Simulation summary

Calculations on CdAl4P4Te [R3m] (+1% uniaxial strain along [11-20]) with GGA-PBEsol yield a lowest zone-centre optic mode frequency (negative when imaginary) of 27.86 cm^-1.
With r2SCAN+D3(BJ), we obtain for ordered K₀.₅Rb₀.₅MgAs [P4mm] (remark: doubtful: it includes the strain energy of another functional's geometry) a formation energy from the elements of -0.9 eV per atom.
With GGA-PBEsol, we obtain for tungsten hafnium niobium oxide (WHfNbO₆) [P312] a ρ of 8.922 g cm⁻³, an a of 5.170 Å, a lattice parameter c of 4.432 Å and an avg. NN distance at the Nb site (6 neighbors) of 2.059 Å.
Calculations on the Co-Cu-Ag-Al compound Co₄CuAgAl₂ [Cmmm] (+4.5% (001) biaxial strain, out-of-plane dimension fixed) with EAM (force field) yield an E(ε) − E(0) of 45.88 meV atom⁻¹ and an avg. in-plane stress (+ = tension) of 11.58 GPa.
With PET-OMAD-S+D3(BJ) (machine-learned potential), we obtain for MgGa2Se4 [R-3m] a Voigt–Reuss–Hill shear modulus of 20.63 GPa, a polycrystalline Young's modulus (Hill) of 53.46 GPa, an elastic stiffness constant C11 of 84.57 GPa, an elastic stiffness constant C12 of 39.95 GPa, an elastic stiffness constant C13 of 19.82 GPa and an elastic stiffness constant C33 of 70.46 GPa.
Calculations on the Sc-Zr-In compound ScZrIn [P6₃/mmc] with WC yield a density of states within about 0.2 eV of the Fermi energy of 1.434 states/eV per atom.
Calculations on ordered In₀.₂Ga₀.₄Al₀.₄As [Imm2] with MS-PBEl yield a volume per atom of 24 A^3/atom.
Calculations on the Hf-Zr-Ga compound Hf₂ZrGa₃ [Cmmm] with HSE yield a calculated band gap of 0.0 eV.
Calculations on AgGa4AlSe8 [P-42m] with HSE (remark: without LO-TO splitting) yield a highest phonon wavenumber at q = 0 (without LO–TO splitting) of 367 cm^-1.
With r²SCAN, we obtain for the Ti-Au-Al compound TiAuAl [F-43m] an effective mass of electrons of 0.73 m_e.
Calculations on yttrium scandium oxide (YScO₃) [Imma] (at p = 15 GPa) with r²SCAN (remark: without LO-TO splitting) yield a highest phonon wavenumber at q = 0 (without LO–TO splitting) of 785 cm^-1.
Calculations on ordered Mg₀.₅Zn₀.₅Se₀.₅Te₀.₅ [R3m] ((0001) plane strained biaxially by +0.8%) with SevenNet-l3i5 (machine-learned potential) yield an E(ε) − E(0) of 1.034 meV atom⁻¹ and an avg. in-plane stress (+ = tension) of 0.719 GPa.